Relaxed structures from a DFT study of Cd on Si's site at the 90° Shockley partial in Si (Fd-3m)

They can include metastable forms and reference structures, such as a clean host or a free molecule. Learned potentials proposed many of the starting structures, and made any amorphous part.

The defect in the dipole's cell (CdSi575, charge -1, net moment 1 μB), relaxed in r2SCAN:
576
Lattice="18.8602 -18.9094 0.0129 21.0645 18.9094 -0.0214 0 0 15.3992" pbc="T T T"
Si 19.633 -16.15 0.018
Si 21.822 -15.347 0.019
Si 15.055 -13.014 0.011
Si 21.735 -12.989 0.013
Si 17.278 -12.212 0.016
Si 23.92 -12.159 0.012
Si 10.547 -9.866 0.018
Si 17.257 -9.844 0.012
Si 23.901 -9.816 0.008
Si 19.484 -9.055 0.011
Si 19.523 -6.694 0.01
Si 26.139 -6.69 0
Si 8.26 -5.88 0.01
Si 15.072 -5.897 0.005
Si 21.753 -5.901 0.007
Si 28.352 -5.919 0.023
Si 34.834 -3.679 0.008
Si 28.418 -3.571 0.035
Si 15.172 -3.531 0.004
Si 21.867 -3.541 0.005
Si 3.679 -2.753 0.02
Si 17.447 -2.758 0.003
Si 17.745 -0.409 0.011
Si 1.081 0.397 0.03
Si 20.261 2.745 0.005
Si 33.969 2.665 -0.007
Si 7.337 2.792 0.001
Si 13.742 2.893 0.016
Si 22.51 3.543 0.004
Si 36.185 3.525 -0.002
Si 15.952 3.602 0.006
Si 16.014 5.937 0.009
Si 22.616 5.902 0.003
Si 29.333 5.878 0.047
Si 31.598 6.643 0
Si 18.226 6.703 0.003
Si 24.859 6.683 0.007
Si 18.25 9.048 0.006
Si 24.891 9.05 0.003
Si 11.643 9.062 -0.009
Si 13.848 9.825 0.024
Si 20.456 9.847 -0.001
Si 27.124 9.84 0.015
Si 20.423 12.202 -0.002
Si 27.101 12.213 0.001
Si 16.032 12.907 0
Si 22.631 12.997 -0.004
Si 22.537 15.355 -0.006
Si 18.113 16.131 -0.006
Si 3.346 -0.394 0.081
Si 7.629 0.43 0.071
Si 29.294 3.507 0.06
Si 13.826 12.158 0.058
Si 30.626 -2.813 0.185
Si 13.348 0.611 0.262
Si 31.203 -0.604 0.848
Si 11.135 0.617 1.254
Si 33.393 -0.636 1.736
Si 11.722 -3.423 1.805
Si 10.575 2.867 1.759
Si 16.308 -16.152 1.935
Si 18.51 -15.349 1.942
Si 18.416 -12.992 1.937
Si 25.022 -12.958 1.922
Si 13.887 -12.263 1.936
Si 20.624 -12.199 1.936
Si 13.89 -9.868 1.929
Si 20.597 -9.843 1.932
Si 27.188 -9.817 1.906
Si 16.13 -9.066 1.938
Si 29.406 -9.093 1.927
Si 9.429 -9.037 1.944
Si 22.805 -9.041 1.933
Si 29.407 -6.774 1.934
Si 16.169 -6.689 1.94
Si 22.839 -6.691 1.931
Si 9.436 -6.633 1.931
Si 18.416 -5.909 1.936
Si 25.055 -5.906 1.924
Si 11.688 -5.822 1.869
Si 25.152 -3.554 1.925
Si 4.833 -3.528 1.949
Si 18.525 -3.545 1.938
Si 33.774 -2.931 1.947
Si 20.779 -2.753 1.926
Si 14.06 -2.702 1.907
Si 21.059 -0.402 1.907
Si 27.635 -0.425 1.883
Si 23.334 0.389 1.854
Si 37.711 0.398 1.915
Si 23.619 2.741 1.919
Si 4.071 2.763 1.934
Si 16.966 2.752 1.935
Si 32.717 3.365 1.923
Si 19.193 3.541 1.931
Si 25.908 3.494 1.916
Si 6.223 3.61 1.905
Si 12.71 3.729 1.921
Si 32.712 5.787 1.918
Si 19.297 5.896 1.928
Si 25.983 5.874 1.923
Si 12.733 6.036 1.93
Si 14.948 6.736 1.934
Si 21.52 6.696 1.927
Si 8.34 6.77 1.862
Si 14.953 9.063 1.945
Si 21.555 9.056 1.927
Si 28.256 9.057 1.949
Si 17.158 9.831 1.934
Si 23.779 9.85 1.925
Si 17.126 12.169 1.938
Si 23.755 12.215 1.924
Si 19.312 12.985 1.925
Si 25.977 13.017 1.927
Si 19.217 15.336 1.919
Si 21.4 16.144 1.918
Si 21.083 18.503 1.927
Si 31.603 -6.018 2.03
Si 27.368 -2.781 1.955
Si 7.058 -2.703 1.956
Si 14.531 -0.374 2.007
Si 4.478 0.417 2.001
Si 16.748 0.398 1.957
Si 30.365 2.645 2.019
Si 28.234 6.67 1.976
Si 31.589 -3.695 2.098
Si 6.791 -0.336 2.107
Si 29.814 0.34 2.398
Si 11.235 -0.341 3.462
Si 34.299 0.331 3.711
Si 9.465 3.685 3.695
Si 26.09 -9.067 3.839
Si 12.775 -9.034 3.846
Si 26.097 -6.739 3.849
Si 12.794 -6.633 3.824
Si 21.855 -3.55 3.849
Si 24.082 -2.758 3.845
Si 10.661 -2.647 3.753
Si 24.3 -0.402 3.82
Si 36.595 -0.419 3.802
Si 1.102 0.406 3.849
Si 26.52 0.369 3.77
Si 33.981 2.696 3.825
Si 13.683 2.781 3.827
Si 22.518 3.54 3.842
Si 36.203 3.527 3.835
Si 22.625 5.904 3.846
Si 9.448 6.009 3.764
Si 24.87 6.689 3.842
Si 24.907 9.066 3.845
Si 20.416 12.192 3.849
Si 22.621 12.988 3.847
Si 22.522 15.344 3.843
Si 18.118 16.139 3.846
Si 19.639 -16.146 3.868
Si 21.825 -15.342 3.87
Si 15.059 -13.015 3.857
Si 21.73 -12.991 3.862
Si 17.283 -12.216 3.861
Si 23.923 -12.193 3.857
Si 10.546 -9.873 3.862
Si 17.261 -9.851 3.858
Si 23.89 -9.85 3.855
Si 19.486 -9.062 3.857
Si 19.524 -6.702 3.856
Si 28.313 -6.034 3.854
Si 15.056 -5.872 3.863
Si 21.748 -5.905 3.854
Si 8.323 -5.799 3.864
Si 28.337 -3.725 3.864
Si 34.834 -3.635 3.894
Si 15.131 -3.495 3.868
Si 8.312 -3.385 3.854
Si 3.655 -2.759 3.865
Si 17.426 -2.745 3.864
Si 3.334 -0.4 3.871
Si 17.725 -0.396 3.917
Si 13.432 0.424 3.9
Si 19.996 0.392 3.863
Si 20.27 2.743 3.852
Si 26.985 2.701 3.874
Si 7.292 2.894 3.857
Si 15.9 3.549 3.855
Si 29.347 5.833 3.914
Si 15.992 5.9 3.857
Si 31.604 6.631 3.851
Si 18.209 6.678 3.853
Si 11.641 6.772 3.852
Si 18.241 9.026 3.854
Si 11.639 9.092 3.859
Si 13.86 9.807 3.882
Si 20.446 9.836 3.852
Si 27.142 9.882 3.86
Si 13.848 12.128 3.916
Si 27.142 12.269 3.85
Si 16.03 12.936 3.872
Si 30.469 -2.856 4.026
Si 29.32 3.433 3.969
Si 7.704 0.605 4.122
Si 29.88 -0.613 4.583
Si 9.907 0.608 5.123
Si 27.67 -0.613 5.542
Si 10.443 2.852 5.627
Si 11.713 -3.434 5.738
Si 33.426 -0.437 5.723
Si 37.712 0.394 5.718
Si 8.354 6.749 5.714
Si 16.294 -16.158 5.789
Si 18.501 -15.358 5.793
Si 18.408 -12.999 5.79
Si 25.02 -12.943 5.796
Si 13.936 -12.21 5.783
Si 20.617 -12.209 5.789
Si 20.585 -9.854 5.786
Si 13.913 -9.834 5.77
Si 27.194 -9.827 5.759
Si 16.149 -9.05 5.781
Si 22.793 -9.061 5.779
Si 29.4 -9.065 5.794
Si 9.428 -9.046 5.788
Si 16.182 -6.683 5.778
Si 22.818 -6.715 5.781
Si 29.4 -6.742 5.801
Si 9.435 -6.644 5.785
Si 31.606 -6.004 5.843
Si 18.427 -5.908 5.78
Si 25.028 -5.945 5.775
Si 11.683 -5.832 5.763
Si 25.088 -3.611 5.778
Si 4.818 -3.54 5.781
Si 18.536 -3.549 5.778
Si 27.295 -2.899 5.77
Si 20.786 -2.754 5.777
Si 33.71 -2.803 5.785
Si 7.029 -2.704 5.771
Si 14.022 -2.697 5.817
Si 21.059 -0.403 5.784
Si 4.32 0.411 5.822
Si 16.592 0.403 5.844
Si 23.291 0.404 5.761
Si 16.952 2.746 5.783
Si 4.074 2.775 5.783
Si 23.594 2.754 5.776
Si 19.187 3.531 5.774
Si 25.867 3.531 5.773
Si 32.855 3.503 5.786
Si 6.231 3.632 5.8
Si 12.657 3.582 5.754
Si 12.702 5.926 5.762
Si 19.295 5.888 5.775
Si 25.967 5.899 5.775
Si 32.779 5.878 5.774
Si 14.916 6.686 5.785
Si 21.519 6.687 5.771
Si 28.222 6.678 5.805
Si 14.941 9.023 5.8
Si 21.554 9.048 5.773
Si 28.253 9.062 5.785
Si 17.149 9.803 5.78
Si 23.777 9.839 5.771
Si 17.129 12.143 5.779
Si 23.75 12.203 5.768
Si 19.31 12.983 5.774
Si 25.967 13.009 5.77
Si 19.224 15.34 5.771
Si 21.409 16.147 5.77
Si 21.113 18.511 5.751
Si 31.58 -3.681 5.893
Si 6.528 -0.37 5.883
Si 14.269 -0.336 5.946
Si 30.628 2.685 5.883
Si 31.243 0.375 6.177
Si 9.814 -0.372 7.309
Si 26.73 0.34 7.529
Si 10.411 -2.679 7.596
Si 24.426 -0.406 7.632
Si 34.513 0.36 7.621
Si 9.462 3.676 7.587
Si 9.439 5.999 7.641
Si 19.634 -16.149 7.722
Si 21.823 -15.347 7.721
Si 15.064 -13.001 7.716
Si 21.734 -12.99 7.714
Si 17.286 -12.206 7.717
Si 23.92 -12.16 7.712
Si 10.547 -9.866 7.716
Si 17.259 -9.84 7.713
Si 23.898 -9.819 7.708
Si 12.784 -9.054 7.698
Si 19.485 -9.054 7.711
Si 26.106 -9.037 7.685
Si 12.815 -6.668 7.675
Si 19.52 -6.694 7.711
Si 26.13 -6.697 7.7
Si 8.26 -5.879 7.709
Si 15.072 -5.898 7.705
Si 21.748 -5.903 7.708
Si 28.344 -5.93 7.723
Si 28.388 -3.585 7.729
Si 34.815 -3.642 7.685
Si 8.187 -3.506 7.698
Si 15.172 -3.532 7.704
Si 21.855 -3.544 7.708
Si 3.682 -2.751 7.722
Si 17.447 -2.759 7.705
Si 24.088 -2.753 7.7
Si 17.742 -0.409 7.713
Si 36.727 -0.414 7.669
Si 1.091 0.4 7.734
Si 19.981 0.393 7.695
Si 20.256 2.743 7.703
Si 27.012 2.7 7.66
Si 34.006 2.698 7.719
Si 7.336 2.792 7.701
Si 13.742 2.892 7.716
Si 29.322 3.446 7.734
Si 22.502 3.543 7.7
Si 36.216 3.542 7.708
Si 15.952 3.6 7.707
Si 29.351 5.843 7.713
Si 16.015 5.935 7.711
Si 22.613 5.902 7.7
Si 31.605 6.641 7.699
Si 11.644 6.739 7.682
Si 18.227 6.698 7.702
Si 24.855 6.685 7.7
Si 18.253 9.041 7.703
Si 11.643 9.061 7.69
Si 24.889 9.052 7.7
Si 13.852 9.816 7.722
Si 20.457 9.845 7.699
Si 27.12 9.85 7.705
Si 20.426 12.201 7.698
Si 27.099 12.22 7.696
Si 16.026 12.931 7.689
Si 22.633 12.996 7.696
Si 22.541 15.355 7.694
Si 18.109 16.13 7.69
Si 3.354 -0.392 7.783
Si 7.63 0.43 7.772
Si 13.832 12.147 7.753
Si 30.604 -2.857 7.853
Si 13.35 0.61 7.963
Si 31.149 -0.611 8.343
Si 11.136 0.616 8.954
Si 33.341 -0.617 9.384
Si 11.723 -3.423 9.505
Si 10.576 2.867 9.459
Si 16.31 -16.152 9.649
Si 18.512 -15.348 9.648
Si 18.416 -12.991 9.64
Si 25.022 -12.958 9.623
Si 13.889 -12.26 9.64
Si 20.624 -12.199 9.637
Si 13.89 -9.866 9.631
Si 20.596 -9.843 9.633
Si 27.186 -9.819 9.607
Si 16.13 -9.065 9.64
Si 29.405 -9.097 9.625
Si 9.43 -9.036 9.641
Si 22.805 -9.042 9.634
Si 29.403 -6.778 9.633
Si 16.168 -6.689 9.641
Si 22.838 -6.691 9.632
Si 9.436 -6.633 9.629
Si 18.416 -5.909 9.638
Si 25.053 -5.906 9.625
Si 11.689 -5.822 9.569
Si 25.149 -3.554 9.626
Si 4.834 -3.528 9.65
Si 18.524 -3.545 9.641
Si 33.756 -2.911 9.628
Si 20.776 -2.754 9.632
Si 14.061 -2.702 9.608
Si 21.05 -0.402 9.616
Si 27.587 -0.419 9.552
Si 23.32 0.391 9.569
Si 37.716 0.399 9.616
Si 23.611 2.743 9.612
Si 4.072 2.763 9.635
Si 16.966 2.751 9.636
Si 32.72 3.374 9.637
Si 19.193 3.54 9.632
Si 25.896 3.501 9.603
Si 6.223 3.609 9.605
Si 12.71 3.728 9.621
Si 32.713 5.794 9.624
Si 19.298 5.894 9.629
Si 25.979 5.88 9.613
Si 12.733 6.035 9.63
Si 14.948 6.736 9.635
Si 21.52 6.695 9.627
Si 28.231 6.672 9.636
Si 8.34 6.768 9.562
Si 14.953 9.064 9.647
Si 21.556 9.055 9.626
Si 28.256 9.059 9.623
Si 17.158 9.83 9.624
Si 23.779 9.849 9.625
Si 17.127 12.167 9.619
Si 23.756 12.214 9.624
Si 19.312 12.984 9.622
Si 25.978 13.016 9.626
Si 19.216 15.336 9.615
Si 21.4 16.143 9.615
Si 21.086 18.502 9.625
Si 31.602 -6.028 9.714
Si 27.365 -2.779 9.656
Si 7.059 -2.703 9.657
Si 14.532 -0.374 9.709
Si 4.481 0.417 9.704
Si 16.75 0.398 9.661
Si 30.36 2.668 9.719
Si 31.586 -3.709 9.774
Si 6.793 -0.337 9.807
Si 29.77 0.359 9.926
Si 11.234 -0.341 11.162
Si 34.249 0.303 11.411
Si 9.466 3.684 11.395
Si 26.09 -9.066 11.539
Si 12.774 -9.031 11.547
Si 26.099 -6.738 11.549
Si 12.794 -6.632 11.524
Si 24.091 -2.754 11.55
Si 10.661 -2.648 11.453
Si 24.319 -0.398 11.525
Si 36.566 -0.421 11.481
Si 1.1 0.404 11.549
Si 26.54 0.381 11.473
Si 13.684 2.781 11.527
Si 22.521 3.54 11.543
Si 36.178 3.514 11.543
Si 22.627 5.904 11.546
Si 9.448 6.009 11.464
Si 24.872 6.689 11.541
Si 18.24 9.029 11.549
Si 24.908 9.065 11.544
Si 20.415 12.191 11.548
Si 27.144 12.261 11.546
Si 22.62 12.987 11.546
Si 22.52 15.343 11.542
Si 18.113 16.14 11.537
Si 19.639 -16.147 11.571
Si 21.825 -15.342 11.571
Si 15.05 -13.024 11.562
Si 21.73 -12.991 11.563
Si 17.275 -12.222 11.562
Si 23.923 -12.193 11.557
Si 10.545 -9.87 11.562
Si 17.258 -9.855 11.56
Si 23.891 -9.85 11.555
Si 19.485 -9.063 11.558
Si 19.525 -6.702 11.557
Si 28.314 -6.032 11.553
Si 15.056 -5.871 11.564
Si 21.75 -5.904 11.556
Si 8.323 -5.801 11.564
Si 28.357 -3.722 11.559
Si 34.84 -3.66 11.56
Si 15.131 -3.494 11.569
Si 21.862 -3.548 11.553
Si 8.312 -3.386 11.554
Si 3.655 -2.762 11.565
Si 17.426 -2.745 11.567
Si 3.333 -0.402 11.572
Si 17.727 -0.396 11.622
Si 13.432 0.424 11.601
Si 20 0.393 11.574
Si 20.272 2.744 11.554
Si 26.966 2.721 11.559
Si 33.948 2.674 11.551
Si 7.292 2.894 11.557
Si 29.268 3.51 11.629
Si 15.901 3.55 11.556
Si 15.992 5.902 11.559
Si 29.325 5.878 11.581
Si 31.597 6.636 11.553
Si 18.209 6.681 11.552
Si 11.641 6.772 11.552
Si 11.637 9.092 11.559
Si 13.855 9.817 11.581
Si 20.446 9.835 11.551
Si 27.146 9.871 11.552
Si 13.839 12.14 11.617
Si 16.031 12.92 11.55
Si 30.499 -2.866 11.695
Si 7.704 0.605 11.824
Si 29.964 -0.605 12.057
Si 9.907 0.608 12.823
Si 27.777 -0.602 13.192
Si 10.443 2.852 13.327
Si 11.712 -3.434 13.439
Si 33.465 -0.587 13.409
Si 37.687 0.385 13.409
Si 8.354 6.75 13.414
Si 21.096 18.509 13.445
Si 16.284 -16.165 13.488
Si 18.493 -15.362 13.493
Si 18.405 -13.002 13.49
Si 25.021 -12.943 13.496
Si 13.924 -12.212 13.484
Si 20.615 -12.209 13.488
Si 20.587 -9.852 13.486
Si 13.912 -9.835 13.47
Si 27.195 -9.826 13.459
Si 16.147 -9.05 13.481
Si 22.796 -9.057 13.479
Si 29.4 -9.062 13.494
Si 9.428 -9.046 13.49
Si 16.183 -6.683 13.478
Si 22.827 -6.709 13.481
Si 29.401 -6.74 13.501
Si 9.434 -6.645 13.486
Si 31.599 -5.98 13.548
Si 18.428 -5.907 13.48
Si 25.039 -5.933 13.475
Si 11.682 -5.831 13.463
Si 25.121 -3.596 13.476
Si 4.818 -3.546 13.48
Si 18.54 -3.548 13.478
Si 27.336 -2.877 13.466
Si 33.764 -2.889 13.483
Si 20.791 -2.752 13.478
Si 7.028 -2.706 13.471
Si 14.021 -2.696 13.517
Si 21.077 -0.403 13.489
Si 4.318 0.41 13.522
Si 16.591 0.405 13.545
Si 23.319 0.403 13.471
Si 16.954 2.747 13.483
Si 4.075 2.774 13.483
Si 23.6 2.754 13.477
Si 30.472 2.834 13.544
Si 19.19 3.535 13.475
Si 25.868 3.534 13.478
Si 32.774 3.484 13.483
Si 6.232 3.632 13.5
Si 12.657 3.583 13.454
Si 12.701 5.928 13.462
Si 19.296 5.893 13.476
Si 25.968 5.901 13.477
Si 32.768 5.866 13.474
Si 14.914 6.692 13.484
Si 21.522 6.687 13.472
Si 28.22 6.682 13.508
Si 14.936 9.031 13.5
Si 21.555 9.048 13.473
Si 28.252 9.063 13.486
Si 17.148 9.804 13.476
Si 23.78 9.837 13.472
Si 17.127 12.142 13.473
Si 23.75 12.202 13.468
Si 19.307 12.983 13.472
Si 25.97 13 13.47
Si 19.217 15.34 13.467
Si 21.403 16.146 13.467
Si 31.586 -3.651 13.604
Si 6.526 -0.372 13.583
Si 14.268 -0.335 13.646
Cd 31.191 0.478 13.973
Si 9.813 -0.372 15.009
Si 26.827 0.338 15.22
Si 10.41 -2.68 15.296
Si 24.489 -0.405 15.331
Si 34.483 0.321 15.302
Si 9.461 3.677 15.287
Si 9.439 5.999 15.34
Si 12.783 -9.053 15.397
Si 26.109 -9.032 15.385
Si 12.816 -6.668 15.374
Si 8.186 -3.507 15.398
Si 24.105 -2.747 15.395
Si 36.712 -0.415 15.369
Si 19.985 0.394 15.391
Si 27.019 2.708 15.368
Si 11.644 6.74 15.382
